Calculated properties

When Ge3 Pt2 Ti1 [Pm, monoclinic] is calculated with DFT-PBEsol, the longitudinal acoustic velocity (polycrystalline average) is 4.097 km/s, the v_t (polycrystal) is 1.969 km/s and the Debye temperature from elastic wave velocities is 258.8 K.
We ran DFT-r2SCAN on Ac1 As4 Cs1 K1 La1 Li4 [Cm, monoclinic] and found that its longitudinal acoustic velocity (polycrystalline average) is 3.732 km/s, its v_t (polycrystal) is 2.277 km/s and its Debye temperature from elastic wave velocities is 249.4 K.
When ordered Hf0.5Ti1.5MoPt [I4mm, tetragonal] is calculated with DFT-PBEsol, the longitudinal acoustic velocity (polycrystalline average) is 4.826 km/s, the v_t (polycrystal) is 2.245 km/s and the Debye temperature from elastic wave velocities is 299.5 K.
When Pb7 S8 Sn1 [Fm-3m, cubic] is calculated with PET-OMat-S (machine-learned potential), the longitudinal acoustic velocity (polycrystalline average) is 3.489 km/s, the v_t (polycrystal) is 1.935 km/s and the Debye temperature from elastic wave velocities is 214.4 K.
When Al1 Cu1 Pt2 [Cmmm, orthorhombic] is calculated with DFT-PBEsol, the longitudinal acoustic velocity (polycrystalline average) is 4.760 km/s, the v_t (polycrystal) is 2.390 km/s and the Debye temperature from elastic wave velocities is 333.9 K.
We ran DFT-PBEsol on Ag1 Au1 In2 Te4 [Fmm2, orthorhombic] and found that its longitudinal acoustic velocity (polycrystalline average) is 1.964 km/s, its v_t (polycrystal) is 0.954 km/s and its Debye temperature from elastic wave velocities is 99.31 K.
When Ir1 Si1 Ta1 [F-43m, cubic] is calculated with PET-OMat-S (machine-learned potential), the longitudinal acoustic velocity (polycrystalline average) is 4.913 km/s, the v_t (polycrystal) is 2.433 km/s and the Debye temperature from elastic wave velocities is 312.7 K.
When ordered In0.25Ga0.25Al0.5As0.25P0.25Sb0.5 [P1, triclinic] is calculated with MACE-MPA-0 (machine-learned potential), the longitudinal acoustic velocity (polycrystalline average) is 4.549 km/s, the v_t (polycrystal) is 2.447 km/s and the Debye temperature from elastic wave velocities is 270.7 K.
We ran PET-OMAD-S (machine-learned potential) on LiAlGe [F-43m] and found that its longitudinal acoustic velocity (polycrystalline average) is 5.924 km/s, its v_t (polycrystal) is 3.623 km/s and its Debye temperature from elastic wave velocities is 457.8 K.
We ran DFT-PBEsol on Al1 Ca1 Fe3 Zn1 [P2/m, monoclinic] and found that its longitudinal acoustic velocity (polycrystalline average) is 5.724 km/s, its v_t (polycrystal) is 3.342 km/s and its Debye temperature from elastic wave velocities is 446.7 K.
We ran DFT-PBEsol on N5 Nb2 Ta1 [Cmc21, orthorhombic] and found that its longitudinal acoustic velocity (polycrystalline average) is 7.154 km/s, its v_t (polycrystal) is 3.618 km/s and its Debye temperature from elastic wave velocities is 518.1 K.
When TiWN [Imma] is calculated with DFT-PBEsol, the longitudinal acoustic velocity (polycrystalline average) is 6.217 km/s, the v_t (polycrystal) is 3.365 km/s and the Debye temperature from elastic wave velocities is 491.7 K.